Computed values

DFT (PBEsol) predicts that a (1 0 0)-oriented surface of IrYSi$_{3}$ (space group I4mm) (8.3 Å thick film) has a density of electronic states g(E) within roughly 0.2 eV on either side of the Fermi level of 0.401 states/eV per atom.
BEEF-vdW gives In$_{7}$Mg$_{2}$ (space group P-31m) (remark: doubtful: the k-mesh, or the interpolation on it, may be too coarse) a density of electronic states g(E) within roughly 0.2 eV on either side of the Fermi level of 0.296 states/eV per atom.
DFT (PBEsol) predicts that a (1 1 0)-oriented surface of MoW$_{2}$Ta (space group F-43m) (11.2 Å thick film) has a density of electronic states g(E) within roughly 0.2 eV on either side of the Fermi level of 0.676 states/eV per atom.
HSE06 hybrid DFT predicts that a (1 1 0)-oriented surface of NiRhMo$_{2}$ (space group Pmmm) (11.0 Å thick film) has a density of electronic states g(E) within roughly 0.2 eV on either side of the Fermi level of 0.672 states/eV per atom.
rev-vdW-DF2 gives Pt$_{2}$Ta (space group I4/mmm) a density of electronic states g(E) within roughly 0.2 eV on either side of the Fermi level of 0.416 states/eV per atom and a mean carrier speed at the Fermi energy of 5.121 10⁵ m/s.
r2SCAN meta-GGA predicts that a (11-20)-oriented surface of ZrHfN (space group P3m1) (4.8 Å thick film) has a density of electronic states g(E) within roughly 0.2 eV on either side of the Fermi level of 0.740 states/eV per atom.
r2SCAN+SOC gives the (11-20) surface of Ta4C2SbAs (space group P-6m2) (5.0 Å film) a density of electronic states g(E) within roughly 0.2 eV on either side of the Fermi level of 0.529 states/eV per atom.
r2SCAN meta-GGA gives Ni$_{4}$CoFe$_{2}$ (space group I4/mmm) a density of electronic states g(E) within roughly 0.2 eV on either side of the Fermi level of 0.931 states/eV per atom, a spin polarisation in the vicinity of the Fermi level of -69.07 % and a largest local magnetic moment (spin contribution) of 2.895 μB.
DFT (PBEsol) predicts that a (0 0 1)-oriented surface of Ni$_{7}$Pt$_{5}$ (space group C2/m) (11.0 Å thick film) has a density of electronic states g(E) within roughly 0.2 eV on either side of the Fermi level of 1.599 states/eV per atom, a spin polarisation in the vicinity of the Fermi level of -58.27 % and a largest local magnetic moment (spin contribution) of 0.856 μB.
HSE06 hybrid DFT gives a (1 1 0)-oriented surface of ZnAgSr$_{2}$ (space group P4/mmm) (5.4 Å thick film) a density of electronic states g(E) within roughly 0.2 eV on either side of the Fermi level of 0.830 states/eV per atom.
vdW-DF3-opt2 gives BiIn$_{2}$Ti$_{5}$ (space group I4/mmm) a density of electronic states g(E) within roughly 0.2 eV on either side of the Fermi level of 0.926 states/eV per atom.
WC predicts that a (1 0 0)-oriented surface of Ru$_{2}$WNbTa$_{2}$ (space group Cmmm) (4.4 Å thick film) has a density of electronic states g(E) within roughly 0.2 eV on either side of the Fermi level of 0.857 states/eV per atom.
HSE06+D3(BJ) gives a sheet of ZrMo2Se4Te2 (space group Cm) (2 layers) a density of electronic states g(E) within roughly 0.2 eV on either side of the Fermi level of 0.247 states/eV per atom.
HISS predicts that a (1 1 0)-oriented surface of Pt$_{4}$Fe (space group I4/m) (13.0 Å thick film) (remark: doubtful: the cells may be in different spin or electronic states, so their differences needn't come from the stated change) has a density of electronic states g(E) within roughly 0.2 eV on either side of the Fermi level of 0.355 states/eV per atom, a spin polarisation in the vicinity of the Fermi level of -27.31 % and a largest local magnetic moment (spin contribution) of 3.833 μB.
r2SCAN+SOC predicts that MoNbTi$_{2}$C$_{4}$ (space group R-3m) has a density of electronic states g(E) within roughly 0.2 eV on either side of the Fermi level of 0.369 states/eV per atom.
HSE12s gives a (0 1 0)-oriented surface of AuPd$_{5}$ (space group C2/m) (8.3 Å thick film) (remark: doubtful) a density of electronic states g(E) within roughly 0.2 eV on either side of the Fermi level of 1.016 states/eV per atom.
DFT (PBEsol) gives a (1 1 0)-oriented surface of Pd$_{2}$Pt$_{3}$ (space group I4/mmm) (7.8 Å thick film) a density of electronic states g(E) within roughly 0.2 eV on either side of the Fermi level of 1.747 states/eV per atom.
DFT (PBEsol) predicts that a (1 0 0)-oriented surface of SnNi$_{2}$Pu$_{2}$ (space group P4/mbm) (10.5 Å thick film) (remark: not the ground state) has a density of electronic states g(E) within roughly 0.2 eV on either side of the Fermi level of 3.322 states/eV per atom, a spin polarisation in the vicinity of the Fermi level of 85.68 % and a largest local magnetic moment (spin contribution) of 4.951 μB.
HSE06 hybrid DFT gives a (0 0 1)-oriented surface of strontium mononitride (SrN) (space group C2/m) (19.9 Å thick film) a density of electronic states g(E) within roughly 0.2 eV on either side of the Fermi level of 0.373 states/eV per atom.
HSE06 hybrid DFT predicts that the (110) surface of Ta5W4Pt (space group P4/mmm) (9.1 Å film) has a density of electronic states g(E) within roughly 0.2 eV on either side of the Fermi level of 0.531 states/eV per atom.
rev-vdW-DF2 predicts that a (1 0 0)-oriented surface of Au$_{2}$Sr$_{4}$N (space group I4/mmm) (5.1 Å thick film) has a density of electronic states g(E) within roughly 0.2 eV on either side of the Fermi level of 0.755 states/eV per atom.
r2SCAN meta-GGA gives a (0 0 1)-oriented surface of BiPdSe (space group P2$_{1}$3) (12.8 Å thick film) a density of electronic states g(E) within roughly 0.2 eV on either side of the Fermi level of 0.375 states/eV per atom.
DFT (PBEsol) gives a (0 1 0)-oriented surface of La$_{6}$CO$_{5}$ (space group C2/m) (5.5 Å thick film) a density of electronic states g(E) within roughly 0.2 eV on either side of the Fermi level of 0.668 states/eV per atom.
mBEEF predicts that a (1 1 0)-oriented surface of NiPdHf (space group I4mm) (4.6 Å thick film) has a density of electronic states g(E) within roughly 0.2 eV on either side of the Fermi level of 0.646 states/eV per atom.
r2SCAN meta-GGA predicts that a (10-10)-oriented surface of NiPd$_{2}$Sc$_{3}$ (space group P-3m1) (3.9 Å thick film) has a density of electronic states g(E) within roughly 0.2 eV on either side of the Fermi level of 0.665 states/eV per atom.
DFT-LDA predicts that a (0 0 1)-oriented surface of GaFeSc$_{4}$ (space group C2/c) (10.6 Å thick film) has a density of electronic states g(E) within roughly 0.2 eV on either side of the Fermi level of 1.117 states/eV per atom.
HSE06 hybrid DFT gives the (100) surface of ZrSi2 (space group Cmcm) (7.3 Å film) a density of electronic states g(E) within roughly 0.2 eV on either side of the Fermi level of 0.567 states/eV per atom.
DFT (PBEsol) predicts that Fe2AlSi (space group P4/mmm) has a density of electronic states g(E) within roughly 0.2 eV on either side of the Fermi level of 0.876 states/eV per atom, a mean carrier speed at the Fermi energy of 2.821 10⁵ m/s, a modulus of rigidity (Hill average) of 138.3 GPa, a VRH Young's modulus of 344.6 GPa, an elastic stiffness coefficient c$_{11}$ of 383.2 GPa and an elastic stiffness coefficient c$_{12}$ of 153.3 GPa.
rev-vdW-DF2 gives a (110) film of MoO2 (about 10 Å thick, with Se for the outermost O) a density of electronic states g(E) within roughly 0.2 eV on either side of the Fermi level of 0.561 states/eV per atom.
HSE06 hybrid DFT gives a (0 1 0)-oriented surface of PtNbSi (space group Pnma) (3.8 Å thick film) a density of electronic states g(E) within roughly 0.2 eV on either side of the Fermi level of 0.466 states/eV per atom.
r2SCAN+SOC gives a (0 0 1)-oriented surface of Pd$_{2}$Ca$_{3}$As$_{4}$ (space group C2/m) (16.1 Å thick film) a density of electronic states g(E) within roughly 0.2 eV on either side of the Fermi level of 0.443 states/eV per atom.
HSE06 hybrid DFT predicts that a (1 0 0)-oriented surface of Pd$_{2}$LaSbP (space group P4/nmm) (4.5 Å thick film) has a density of electronic states g(E) within roughly 0.2 eV on either side of the Fermi level of 0.377 states/eV per atom.